compound; space group; expt.; theory; remark; density [g/cm³]
SnIn2Ag5; I4/mmm, No. 139; -; DFT (r2SCAN); elastically unstable; 9.31
Sn3AlAu4Sr2; P-4m2, No. 115; -; DFT (r2SCAN); -; 9.33
AlCo6La12; Im-3, No. 204; -; DFT (r2SCAN); -; 6.49
Ba6PdAu; P-31c; -; DFT (r2SCAN); -; 4.46
KIO3; R3, No. 146; KIO3 (monoclinic): density = 3.89 g/cm³ (298 K); DFT (r2SCAN); -; 4.00
Th; Im-3m, No. 229; density = 11.1 g/cm³ (β, bcc, phase stable at 1360-1750 C, X-ray density); DFT (r2SCAN); elastically unstable; 11.9
In3ZnMg3; Cmmm, No. 65; -; DFT (r2SCAN); -; 5.16
Ti6RhIr5; C2/m; -; DFT (r2SCAN); -; 12.6
AlYSrS4; P2_1/m, No. 11; -; DFT (r2SCAN); -; 3.33
WScN3; R3c, No. 161; -; DFT (r2SCAN); elastically unstable; 7.78
MgCr2O7; P21; -; DFT (r2SCAN); -; 2.78
W2N3; P6_3/mmc, No. 194; -; r²SCAN+rVV10; -; 12.2
Sr4InGe; C2/c; -; DFT (r2SCAN); -; 3.82
Zn2Mg5; C2/c, No. 15; -; DFT (r2SCAN); elastically unstable; 2.96
Rh3NiLa2Sb4; P-4m2, No. 115; -; DFT (r2SCAN); -; 8.73
Ga3CuCa2Ge4; P-4m2, No. 115; -; DFT (r2SCAN); -; 5.37
Ag2PF6; C2/c, No. 15; -; DFT (r2SCAN); -; 4.93
Ir5PtS8; F-43m, No. 216; -; DFT (r2SCAN); -; 9.79
SnInP14; Pnma, No. 62; -; DFT (r2SCAN); -; 3.09
Bi3InPt4Ba2; P-4m2, No. 115; -; r²SCAN+rVV10; -; 11.7
SnAuCu3; P2_13, No. 198; -; DFT (r2SCAN); elastically unstable; 10.7
anti-CdCl2-type Y2C; -; -; r²SCAN+rVV10; -; 4.58
BiSn2Ag; Cmcm, No. 63; -; r²SCAN+rVV10; -; 9.04
AlGa8Zn5; I-4, No. 82; -; DFT (r2SCAN); -; 6.26
AlAu5Ca; I-4m2, No. 119; -; DFT (r2SCAN); elastically unstable; 13.2
Sm3ONSe2; C2/m, No. 12; -; DFT (r2SCAN); 4f levels left out; 6.83
VCr2MnTe6; R3, No. 146; -; r²SCAN+rVV10; -; 6.38
FeTaB4; P6/mmm, No. 191; -; DFT (r2SCAN); -; 9.07
TaCrBa2S6; R-3m, No. 166; -; DFT (r2SCAN); -; 5.03
V2Eu3O8; C2, No. 5; -; DFT (r2SCAN); -; 6.43
SrXe3F18P2; C2/m, No. 12; -; r²SCAN+rVV10; -; 3.92
VYOSe2; C2/m, No. 12; -; DFT (r2SCAN); -; 5.78